Computed values

r2SCAN molecular dynamics run on InGaAs2, recoiling Ga atom, CuAu-ordered zinc blende structure, bonded to 4 As, 144-atom cell at 0 K, kicked about 3° off [111], 5° from pointing at a bonded neighbour, on a line that passes 0.2 Å from the As atom 2.5 Å ahead, one trajectory after a recoil of 13.1 eV finished: primary knock-on atom (PKA) kinetic energy E_k at a simulation time of 654.39 fs = 0.04 eV, primary knock-on atom (PKA) kinetic energy E_k at a simulation time of 976.89 fs = 0.02 eV